DFT results

* the gas-phase dissociative ionization e⁻ + AlH2(NEtMe) → AlH2⁺ + NEtMe + 2 e⁻: CCSD(T)//ωB97X-D3(BJ) (remark: not checked against measurements) thermochemical onset at 0 K 11.20 eV
* amorphous SiCN:H with a hydrogen content of 39 at.% (simulation cell Si36N22C28H54), reaction Si-H + HCl → Si-Cl + H2 of one molecule with one Si-H bond, at one 1.49 Å bond picked as typical, with the attacked Si bonded to 2 H and 2 C, and the leaving H to 1 Si, at the transition state: r2SCAN+rVV10 (remark: the glass is a bond-switching model) imaginary-mode wavenumber with the rest of the host held rigid 314 1/cm, distance between the attacked Si and the leaving H 1.79 angstrom, Si–Cl distance (attacked atom to the molecule's Cl) 2.75 angstrom, d(Cl_molecule–H_transferred) 1.92 angstrom, interatomic distance from the departing H to the transferring H 0.83 angstrom